DFT results

r2SCAN+rVV10 with independent particles and HSE06's gap, at long wavelengths run on orthorhombic BaCuScSe2Te (Cmcm) finished: Δn(ω→0) in the IPA = 0.244, n(0) (IPA) = 2.80
an independent-particle absorption spectrum (r2SCAN, shifted to HSE06's gap) run on zinc-blende CuH finished: Δn(ω→0) in the IPA = 0.000, polarization anisotropy of the absorption onset = 0.00 eV, n(0) (IPA) = 3.16, electronic contribution to the relative permittivity at the independent-particle level = 10.00, calculated blueshift of the optical absorption onset from the electronic band gap = 1.86 eV
r2SCAN with independent particles and HSE06's gap, at long wavelengths run on Mg3As2I12 (P-3) finished: Δn(ω→0) in the IPA = 0.147, n(0) (IPA) = 2.10
an independent-particle absorption spectrum (r2SCAN, shifted to HSE06's gap) run on orthorhombic CdLaO4Sc (Pnma) finished: Δn(ω→0) in the IPA = 0.065, polarization anisotropy of the absorption onset = 0.36 eV, n(0) (IPA) = 2.08, electronic contribution to the relative permittivity at the independent-particle level = 4.33, linear absorption coefficient at a wavelength of 589 nm = 0.00 per μm, birefringence Δn at 589 nm for a photon energy below the direct gap = 0.069
r2SCAN+rVV10 with independent particles and HSE06's gap, at long wavelengths run on monoclinic Se5SiTeW2 (P2) finished: Δn(ω→0) in the IPA = 0.557, n(0) (IPA) = 2.91
r2SCAN with independent particles and G0W0's gap, at long wavelengths run on α-PbO2-type O2Sn (Pbcn) finished: Δn(ω→0) in the IPA = 0.035, n(0) (IPA) = 1.93 [lab value: O2Sn (P42/mnm): refractive index = 2 (at 589 nm); O2Sn (cassiterite (rutile), P42/mnm): size of the birefringence = 0.097 (at 589 nm)]
r2SCAN+rVV10 with independent particles and HSE06's gap, at long wavelengths run on Mg2TeS (P63/mmc) finished: Δn(ω→0) in the IPA = 0.006, n(0) (IPA) = 2.55
r2SCAN+rVV10 with independent particles and HSE06's gap, at long wavelengths run on orthorhombic InS (Pnnm) finished: Δn(ω→0) in the IPA = 0.326, n(0) (IPA) = 2.85
r2SCAN+U with independent particles and r2SCAN+U's gap, at long wavelengths run on orthorhombic O3Ti2 (Pbca) finished: Δn(ω→0) in the IPA = 0.076, n(0) (IPA) = 2.58
r2SCAN with independent particles and HSE06's gap, at long wavelengths run on Hg2WO4 (C2/c) finished: Δn(ω→0) in the IPA = 0.500, n(0) (IPA) = 2.28
r2SCAN+U with independent particles and r2SCAN+U's gap, at long wavelengths run on triclinic CrFe2MnO6 (P1) finished: Δn(ω→0) in the IPA = 0.114, n(0) (IPA) = 2.70
r2SCAN+D4 with independent particles and HSE06's gap, at long wavelengths run on orthorhombic Ge4S5 (Cmcm) finished: Δn(ω→0) in the IPA = 0.215, n(0) (IPA) = 2.55